Computed values

crystal	space group	method	average distance from the Mn site to its 8 nearest neighbors [Å]
Mn2W5	#12	r2SCAN meta-GGA	2.692
V8CrMn	#12	r2SCAN meta-GGA	2.519